Computed values

With DFT (PBEsol), we obtain for monoclinic ScNbO4 (scandium orthoniobate) in C2/c a static dielectric constant of 31.0.

Calculations on tetragonal potassium azide in I4/mcm with hybrid DFT (HSE06) yield a theoretical energy band gap of 5.51 eV.

With DFT (r2SCAN), we obtain for Ti3N4 in R-3m (remark: without LO-TO splitting) a highest optical phonon frequency at Γ of 715 1/cm.

With PET-OMat-S (machine-learned potential), we obtain for Cu3WAs2 in P-4m2 a wavenumber of the lowest-lying optical phonon at the Brillouin zone centre (negative if imaginary) of 65.62 1/cm.